{"compound": "tetragonal BaAgTeF", "space_group": "P4/nmm, tetragonal", "method": "r2SCAN+rVV10", "ρ [g/cm³]": 6.65, "signed distance to the hull of all other phases (positive above) [meV per atom]": -57, "cohesive energy [eV/atom]": 4.41}
{"compound": "tetragonal Zn₂VO₄", "space_group": "P4₁22, tetragonal", "method": "DFT (r2SCAN)", "ρ [g/cm³]": 5.53, "signed distance to the hull of all other phases (positive above) [meV per atom]": 23, "cohesive energy [eV/atom]": 4.76, "expt.": "Zn2VO4 (Fd-3m): density 5200 kg/m³"}